First-principles data

compound & symmetry & case & functional & remark & result \\
\hline
stannite Cu2ZnGeS4 & I-42m & Ag substituting for Ge, 1 in 4 & hybrid DFT (HSE06) & doubtful: it includes the strain energy of another functional's geometry & substitution energy 3.64 eV \\
ZrVTe4 & P2/m & sheet, 1 layer & r2SCAN+rVV10 & - & largest spin moment on one atom 1.813 μB \\